{"compound": "AgCu2Sn", "space_group": "Pmn21", "system": "(100) surface, 8.9 Å film", "method": "r²SCAN", "electronic DOS in a window of about ±0.2 eV centered on the Fermi energy [states/eV per atom]": 0.283}
{"compound": "simple cubic Ge", "space_group": "Pm3̄m", "system": "(111) face, 4.6-Å-thick slab", "method": "WC", "remark": "doubtful", "electronic DOS in a window of about ±0.2 eV centered on the Fermi energy [states/eV per atom]": 0.431}
{"compound": "TiSnS4", "space_group": "P2/m", "system": "sheet, 1 layer", "method": "LDA", "remark": "doubtful", "electron work function [eV]": 6.50}
{"compound": "hexagonal Zn₂CdO₃", "space_group": "P6₃mc", "system": "neutral cadmium vacancy, 36-atom host supercell", "method": "PBE+D3", "remark": "doubtful: the moment doesn't fit the electron count, so bands are partly filled on this k-mesh", "total spin magnetic moment of the cell [Bohr magnetons]": 1.75, "largest atomic spin magnetic moment [Bohr magnetons]": 0.337}